Computed values

harmonic transition-state theory on r2SCAN+rVV10//rev-vdW-DF2 run on elementary step NH3* → NH2* + H* on the Ir(111) surface precovered by 2.5 Me-amd nm⁻², 1.61 nm² cell, Me-amd: N,N'-dimethylacetamidinate (remark: the same calculation in rev-vdW-DF2 missed its lab check on clean surfaces' barriers; any barrier to entering the layer is left out) finished: log₁₀ of the reaction probability per gas-surface collision at 300 °C, without blocking by the layer = -3.8
harmonic transition-state theory on optB88-vdW//rev-vdW-DF2 run on *CH3CH2I → *C2H5 + *I on PF3*-precovered Ru(0001), 2.9 PF3* nm⁻², lateral cell area: 1.02 nm² (remark: the same calculation in rev-vdW-DF2 missed its lab check on clean surfaces' barriers; any barrier to entering the layer is left out) finished: log₁₀ of the reaction probability per gas-surface collision at 300 °C, without blocking by the layer = 0.0
harmonic transition-state theory on optB88-vdW//rev-vdW-DF2 run on reaction Rh(Me-amd)(CO)2* → Rh(CH3NC(CH3)NCH2)(CO)2* + H* on Rh(111) precovered with 10.2 H per nm², 1.57 nm² cell, Me-amd: N,N'-dimethylacetamidinate (remark: the same calculation in rev-vdW-DF2 missed its lab check on clean surfaces' barriers; may be too fast, as any rise to the separated fragments isn't counted) finished: log₁₀ of the reaction probability per gas-surface collision at 300 °C, without blocking by the layer = 0.0
harmonic transition-state theory on RPBE//rev-vdW-DF2 run on H2_ad → 2 H_ad on Mo(110) with a preadsorbed F layer of 10.7 atoms nm⁻², lateral cell area: 1.12 nm² (remark: the layer has a lower arrangement that the search missed; any barrier to entering the layer is left out) finished: log₁₀ of the reaction probability per gas-surface collision at 300 °C, without blocking by the layer = -4.0